BaCuAl (P4/nmm) by r2SCAN+rVV10 → field gradient Vzz (Ba) -2.37 ×10²¹ V/m², field gradient's asymmetry (Ba) 0.00, quadrupole coupling size (Ba) 13.5 MHz, highest NQR line (Ba) 6.75 MHz, field gradient Vzz (Cu) 1.79 ×10²¹ V/m², field gradient's asymmetry (Cu) 0.00
Sr2Ge2Bi (Cmmm) by r2SCAN+rVV10 → field gradient Vzz (Sr) -2.10 ×10²¹ V/m², field gradient's asymmetry (Sr) 0.81, quadrupole coupling size (Sr) 15.5 MHz, highest NQR line (Sr) 2.44 MHz, field gradient Vzz (Ge) -11.1 ×10²¹ V/m², field gradient's asymmetry (Ge) 0.01
LaIrPtSn2 (P4/nmm) by r2SCAN meta-GGA → field gradient Vzz (La) 5.24 ×10²¹ V/m², field gradient's asymmetry (La) 0.00, quadrupole coupling size (La) 26.1 MHz, highest NQR line (La) 5.59 MHz
TiNi7 (P-6m2) by r2SCAN meta-GGA → field gradient Vzz (Ti) -0.74 ×10²¹ V/m², field gradient's asymmetry (Ti) 0.00, quadrupole coupling size (Ti) 4.43 MHz, highest NQR line (Ti) 0.949 MHz
Y4ScIn5 (P4/mmm) by r2SCAN meta-GGA → field gradient Vzz (Sc) 0.24 ×10²¹ V/m², field gradient's asymmetry (Sc) 0.00, quadrupole coupling size (Sc) 1.30 MHz, highest NQR line (Sc) 0.279 MHz
ZnPdF5 (C2/c) by r2SCAN meta-GGA → field gradient Vzz (Zn) -2.87 ×10²¹ V/m², field gradient's asymmetry (Zn) 0.76, quadrupole coupling size (Zn) 8.48 MHz, highest NQR line (Zn) 2.33 MHz
Ca2CuN (Cmcm) by r2SCAN meta-GGA → field gradient Vzz (Cu) -3.34 ×10²¹ V/m², field gradient's asymmetry (Cu) 0.83, quadrupole coupling size (Cu) 17.8 MHz, highest NQR line (Cu) 9.84 MHz, field gradient Vzz (N) -0.92 ×10²¹ V/m², field gradient's asymmetry (N) 0.52
olivine-type Li2ZnI4 by r2SCAN+rVV10 → field gradient Vzz (Zn) -0.76 ×10²¹ V/m², field gradient's asymmetry (Zn) 0.14, quadrupole coupling size (Zn) 2.24 MHz, highest NQR line (Zn) 0.669 MHz
CaLaCuTe2Se (Cmcm) by r2SCAN+rVV10 → field gradient Vzz (Te) 15.9 ×10²¹ V/m², field gradient's asymmetry (Te) 0.37, field gradient Vzz (Se) 12.7 ×10²¹ V/m², field gradient's asymmetry (Se) 0.81
La8NiRh2C (P2/m) by r2SCAN meta-GGA → field gradient Vzz (Ni) 3.03 ×10²¹ V/m², field gradient's asymmetry (Ni) 0.61, quadrupole coupling size (Ni) 11.9 MHz, highest NQR line (Ni) 6.28 MHz, field gradient Vzz (Rh) 4.79 ×10²¹ V/m², field gradient's asymmetry (Rh) 0.60
ordered Ba0.25Ca0.75Se (P6_3/mmc) by r2SCAN+rVV10 → field gradient Vzz (Ba) -11.6 ×10²¹ V/m², field gradient's asymmetry (Ba) 0.00, quadrupole coupling size (Ba) 66.4 MHz, highest NQR line (Ba) 33.2 MHz
NaPbAuS2 (P2/c) by r2SCAN+rVV10 → field gradient Vzz (Na) -0.33 ×10²¹ V/m², field gradient's asymmetry (Na) 0.82, quadrupole coupling size (Na) 0.835 MHz, highest NQR line (Na) 0.462 MHz, field gradient Vzz (Pb) -10.0 ×10²¹ V/m², field gradient's asymmetry (Pb) 0.92